According to LAK on r2SCAN geometries, an O atom (bonded to 1 Ga and 3 Zn; 3.13 Å from the defect) at interstitial H (charge -1; as a hydroxyl; nearest metals Ga at 2.2 Å, Zn at 2.4 Å, In at 2.7 Å, Ga at 2.8 Å and Zn at 2.9 Å) in low-density amorphous InGaZnO₄ (5.53 g/cm³) (remark: such values missed their lab check; a learned potential made the glass; metals trap two of the electrons, and in HSE06 such forms are almost never as stable as charge +1; includes a lasting rearrangement of the glass; the sign means little, as η is near 1) has a NQCC C_Q for ¹⁷O of 2.48 MHz.
At the HSE06-D3(BJ)//r2SCAN+rVV10 level, the reaction O-H* + MoOCl4 → O-MoOCl3* + HCl on a-SiO₂ (4.1 OH/nm²) (surface cell area 1.45 nm²) (remark: not checked against measurements; one patch of a glass that a learned potential made; the slab has a lower form) shows a reaction energy to the adsorbed products, relative to the separated reactants of -0.46 eV, a reaction energy from the separated reactants to the separated products of -0.04 eV, a ΔE, separated reactants → separated products, annealed surface of -0.54 eV and a ΔE_des (gaseous product) of 0.42 eV.